## otherwise clean Si(001)-2x1 strained in plane by −1.5%, reaction H* + H* → H2(g) (recombinative desorption) at neighbouring atoms of two dimers in one row (Si-H and Si-H), cell cross-section 2.29 nm² parallel to the surface
rev-vdW-DF2//r2SCAN+rVV10 results
remark: r2SCAN+rVV10 missed its lab check on barriers; a state with two lone dangling bonds may have a lower, spin-polarized form
activation barrier: 1.72 eV
reverse activation energy from the adsorbed products: 0.36 eV

## α-cristobalite SiO2(101) with 4.9 single silanols per nm², reaction O-WF5* + Si2H6 → O-WHF4* + SiH2(SiH3)F (ligand swap with a co-reactant; following O-H* + WF6 → O-WF5* + HF; the grafted W is bonded to one O of the surface), 1.63 nm² cell
RPBE//r2SCAN+rVV10 results
remark: not checked against measurements
ΔE‡ (from the adsorbed state): 1.21 eV
ΔE‡ measured from the infinitely separated reactants: 1.55 eV
reverse activation energy from the adsorbed products: 0.55 eV
overall energy barrier including desorption (largest rise from any state to a later one): 1.55 eV